First-principles data

Ti₃GaB in Pm3̄m by DFT (PBEsol) (remark: without LO-TO splitting) → highest Γ-point phonon frequency 734 cm⁻¹
NaLi2BrI2 in I4/mmm, at 1 GPa by AM05 (remark: without LO-TO splitting) → highest Γ-point phonon frequency 183 cm⁻¹
CsAg₂TlCl₄ in P2/m by r2SCAN meta-GGA (remark: without LO-TO splitting) → highest Γ-point phonon frequency 197 cm⁻¹
Zr₂GeTiO₈ in I4̄ by r2SCAN meta-GGA (remark: without LO-TO splitting) → highest Γ-point phonon frequency 789 cm⁻¹
Mn₂PtGe in P4/mmm, uniaxial strain ∥ [100]: -3.6%, transverse dimensions constant by DFT (PBEsol) (remark: without LO-TO splitting) → highest Γ-point phonon frequency 293 cm⁻¹
Ca₂DyO₃ in P3̄m1 by MACE-MPA-0 (machine-learned potential) (remark: without LO-TO splitting) → highest Γ-point phonon frequency 362 cm⁻¹
MoCr₈ in I4/mmm by DFT (PBEsol) (remark: without LO-TO splitting) → highest Γ-point phonon frequency 359 cm⁻¹
CuAl₂AsS₂ in I4̄m2, using the CuGa₂AsS₂ cell parameters by r2SCAN meta-GGA (remark: without LO-TO splitting) → highest Γ-point phonon frequency 454 cm⁻¹
NiRhAl₂ in Fm3̄m by DFT (PBEsol) (remark: without LO-TO splitting) → highest Γ-point phonon frequency 335 cm⁻¹
AlGa₃N₄ in I4̄2m by DFT (PBEsol) (remark: without LO-TO splitting) → highest Γ-point phonon frequency 699 cm⁻¹
Sb₂Ga₂AlN₅ in R3m by PET-OMat-S (machine-learned potential) (remark: without LO-TO splitting) → highest Γ-point phonon frequency 655 cm⁻¹
MgGeP2 in I-42d by PBEsol+D3(BJ) (remark: without LO-TO splitting) → highest Γ-point phonon frequency 396 cm⁻¹
KSeO₂F in P2₁/m by r2SCAN meta-GGA (remark: without LO-TO splitting) → highest Γ-point phonon frequency 908 cm⁻¹
Sb₂S₂Se in R3̄m by optPBE-vdW (remark: without LO-TO splitting) → highest Γ-point phonon frequency 265 cm⁻¹
BaRh in P6₃/mmc by r2SCAN meta-GGA (remark: without LO-TO splitting) → highest Γ-point phonon frequency 285 cm⁻¹
Ti₂CSb in R3̄m by PET-OMat-S (machine-learned potential) (remark: without LO-TO splitting) → highest Γ-point phonon frequency 590 cm⁻¹